Simulation summary

formula & symmetry & system & functional & remark & result \\
\hline
β-Ga2O3 & C2/m & Ca on Ga's site next to Ti on Ga's site, charge 0, on the Ga site with 6 O at 1.94 to 2.07 Å, atom: Ca with 6 O at 2.15 to 2.35 Å, part of the defect & r²SCAN ΔSCF & such values missed their lab check, which had only other elements & core-level Ca 2p binding-energy shift (relative to Ca on Ga's site at charge -1) 0.58 eV; initial-state part of the Ca 2p shift (relative to Ca on Ga's site at charge -1) 0.60 eV; final-state (screening) part of the Ca 2p shift (relative to Ca on Ga's site at charge -1) -0.02 eV \\
α-aluminum oxide & - & vacancy-Ca pair (V_Al–Ca_Al), charge -2, atom: Ca with 7 O at 2.12 to 2.89 Å, part of the defect & PBEsol ΔSCF on r²SCAN geometries & such values missed their lab check, which had only other elements & core-level Ca 2p binding-energy shift (relative to Ca on Al's site at charge -1) 0.61 eV \\
calcium fluoride & Fm-3m & H-La pair (H_i–La_Ca), charge 0, atom: Ca with 8 F at 2.34 to 2.42 Å, 2.7 Å from the defect & HSE06 ΔSCF on r²SCAN geometries & such values missed their lab check, which had only other elements & core-level Ca 2p binding-energy shift (relative to the perfect crystal) -0.15 eV \\